Simulation summary

With r²SCAN+rVV10, we obtain for amorphous Ge11Se81Te8 (remark: a learned potential made the glass) an ε_∞ of 7.92 and an ε(0) of 11.0. Calculations on a-GeSiTiTaOx (Ge:Si:Ti:Ta = 32:26:22:20) with r²SCAN+rVV10 (remark: a learned potential made the glass) yield an ε_∞ of 3.23 and an ε(0) of 9.14. Calculations on a-Al-Si-Hf-O-N (cation ratio Al:Si:Hf = 49:28:23, N/(N+O) = 0.43) with r²SCAN+rVV10 (remark: a learned potential made the glass) yield an ε_∞ of 3.92 and an ε(0) of 12.6. With r²SCAN+rVV10, we obtain for a-TaAlHfOx (Ta:Al:Hf = 64:19:17) (remark: a learned potential made the glass) an ε_∞ of 4.01 and an ε(0) of 17.0. With r²SCAN+rVV10, we obtain for a-TiTaNbOx (Ti:Ta:Nb = 61:33:6) (remark: a learned potential made the glass) an ε_∞ of 5.08 and an ε(0) of 26.8. With r²SCAN+rVV10, we obtain for a-Si-Al-O-N (cation ratio Si:Al = 90:10, N/(N+O) = 0.9) (remark: a learned potential made the glass) an ε_∞ of 3.99 and an ε(0) of 8.54. Calculations on a-AlHfLaOx (Al:Hf:La = 68:27:5) with r²SCAN+rVV10 (remark: a learned potential made the glass) yield an ε_∞ of 3.39 and an ε(0) of 13.1. Calculations on amorphous Hf62La38 oxynitride with 47% N with r²SCAN+rVV10 (remark: a learned potential made the glass) yield an ε_∞ of 5.60 and an ε(0) of 26.1. With r²SCAN+rVV10, we obtain for amorphous Si50B45Li5 oxide (remark: a learned potential made the glass; the cells have voids) an ε_∞ of 2.21 and an ε(0) of 3.99. Calculations on a-Sn-Zn-O (cation ratio Sn:Zn = 58:42) with r²SCAN+rVV10 (remark: a learned potential made the glass) yield an ε_∞ of 4.33 and an ε(0) of 16.0. With r²SCAN+rVV10, we obtain for a-Ga-In-Zn-O (cation ratio Ga:In:Zn = 65:27:8) (remark: a learned potential made the glass) an ε_∞ of 3.89 and an ε(0) of 14.6. Calculations on a-SiAlBOx (Si:Al:B = 71:23:6) with r²SCAN+rVV10 (remark: a learned potential made the glass) yield an ε_∞ of 2.24 and an ε(0) of 4.46. Calculations on a-La-Y-Al-O-N (cation ratio La:Y:Al = 54:24:22, N/(N+O) = 0.39) with r²SCAN+rVV10 (remark: a learned potential made the glass) yield an ε_∞ of 5.07 and an ε(0) of 24.0. Calculations on a-PbLaTeOx (Pb:La:Te = 36:14:50) with r²SCAN+rVV10 (remark: a learned potential made the glass) yield an ε_∞ of 4.48 and an ε(0) of 21.4. With r²SCAN+rVV10, we obtain for amorphous Hf73Al27 oxynitride with 17% N (remark: a learned potential made the glass) an ε_∞ of 4.60 and an ε(0) of 19.8. With r²SCAN+rVV10, we obtain for a-Si-Al-O-N (cation ratio Si:Al = 64:36, N/(N+O) = 0.52) (remark: a learned potential made the glass) an ε_∞ of 3.36 and an ε(0) of 8.02.